formula  symmetry  functional  remark  mixing enthalpy with respect to I4mm BaAuZn2Ga and I4mm SrAuZn2Ga [meV/atom]
Ga3Zn6Au3SrBa2  No. 42  MACE-MPA-0 (machine-learned potential)  doubtful  1.125